## Ge(111), each top Ge atom capped by one H, after adsorption of 0.8 HF nm⁻², surface unit cell of 1.25 nm²
r²SCAN+rVV10 results
remark: a rebuilt layer, which a real surface needn't reach; from a provisional projection
⟨ICOHP⟩ of H–Ge bonds, added H bound to 1 Ge: -5.87 eV
mean ICOBI per H–Ge bond, added H with 1 Ge neighbors: 0.86